First-principles data

r²SCAN-D4//ωB97X-D3(BJ) run on gaseous RuI3⁺, quintet, cation of: ruthenium triiodide (remark: a ground state's spin is unsure) finished: ΔE(quintet → triplet) excluding zero-point energy = 0.07 eV
ωB97M-V//ωB97X-D3(BJ) run on gaseous RuHF, name: fluorohydridoruthenium (remark: a ground state's spin is unsure) finished: ΔE(quintet → triplet) excluding zero-point energy = 0.13 eV